Simulation summary

formula & symmetry & case & method & result \\
\hline
monoclinic HfO2 & P21/c & Sc on Hf's site next to interstitial Li, charge +1, spin 1/2, about C1 symmetry & HSE06 & sum of Hf atomic spin populations -0.03 electrons; sum of Li atomic spin populations 0.00 electrons; sum of O atomic spin populations 1.04 electrons; sum of Sc atomic spin populations -0.01 electrons \\
hafnium zirconate & Pc, #7 & N_O-N_O pair, polar orthorhombic phase with Hf and Zr ordered in alternate (001) planes, defect charge +3, S = 1/2, on the O site having 2 Hf + 1 Zr neighbours at a mean 2.11 Å and the O site having 2 Hf + 2 Zr neighbours at a mean 2.19 Å, roughly C1 symmetry & r²SCAN on HSE06 geometries & sum of Hf atomic spin populations 0.05 electrons; sum of N atomic spin populations 0.75 electrons; sum of O atomic spin populations 0.13 electrons; sum of Zr atomic spin populations 0.07 electrons \\